TiSi (titanium monosilicide) (Pnma), vanadium replacing silicon by RPBE on r2SCAN geometries => V site moment, m(V) 0 μB